We ran r2SCAN meta-GGA on Mo$_8$WNb$_2$ (C2/m) and found that its imaginary part of the interband dielectric function at 3 eV is 22 and its imaginary part of the interband dielectric function at 5 eV is 21.

When ZnCd$_3$Se$_4$ (P$\bar{4}$3m) is calculated with r²SCAN+rVV10, the electric field gradient V$_{zz}$ at Cd is 3.10 ×10²¹ V/m², the η of the EFG at Cd is 0.00, the electric field gradient V$_{zz}$ at Zn is 0.00 ×10²¹ V/m², the electric field gradient V$_{zz}$ at Se is 3.08 ×10²¹ V/m² and the η of the EFG at Se is 0.00.

We ran HSE06 hybrid DFT on Ca3InSn3 (C2/m) and found that its calculated band gap E$_g$ is 0.00 eV.

When KBiHgSe3 (P21/m) is calculated with r²SCAN+rVV10, the ΔE$_{hull}$ is 43 meV atom⁻¹, the E$_{coh}$ per atom is 2.71 eV per atom, the calculated density is 6.26 g cm⁻³ and the E$_{form}$ (SOC) is -0.619 eV per atom.

We ran r²SCAN+rVV10 shifted to the HSE06 gap on CuAu-type GaInAs$_2$ and found that its calculated offset of the absorption onset above the band gap is 0.11 eV, its direct optical absorption onset E$_{onset}$ at 10 μm⁻¹ is 2.21 eV, its α$_{dir}$(589 nm) is 8.2 per μm and its ideal solar cell efficiency for a 0.5 μm thick absorber with direct absorption only is 21.4 %.

When PuHgFrSe$_3$ (Cmcm) is calculated with r²SCAN+rVV10, the volume is 32.5 Å3/atom.

We ran HSE06 hybrid DFT on Np$_2$NaF$_9$ (Pnma) and found that its calculated minimum direct band gap is 3.73 eV.

We ran r2SCAN meta-GGA on YZnGe (P63/mmc) and found that its C11 is 185 GPa, its C12 is 52.3 GPa, its C13 is 49.8 GPa, its C33 is 114 GPa and its C44 is 69.6 GPa.

When Y2CrO6 (I-42m) is calculated with r2SCAN meta-GGA, the hole effective mass m$_h$* in the (001) plane is 2.2 m_e.

When NiMn3Cr8S16 (R3m) is calculated with HSE06 hybrid DFT, the calculated band gap E$_g$ is 1.51 eV.

When Tl$_4$LiI$_5$ (R$\bar{3}$m) is calculated with r²SCAN+rVV10 shifted to the HSE06 gap, the long-wavelength index of refraction is 2.36, the ion-clamped dielectric constant is 5.57, the index of refraction n for 589 nm light is 2.54, the long-wavelength birefringence is 0.113, the birefringence value (Δn) at λ = 589 nm is 0.148 and the direct optical absorption onset E$_{onset}$ at 1 μm⁻¹ is 2.84 eV.

We ran r2SCAN meta-GGA on Au$_2$Pd$_9$Zr (P4/mmm) and found that its electric field gradient V$_{zz}$ at Zr is -0.83 ×10²¹ V/m², its η of the EFG at Zr is 0.00, its magnitude of the Zr quadrupole coupling constant is 3.51 MHz and its position of the highest-frequency peak in the zirconium NQR spectrum is 1.05 MHz.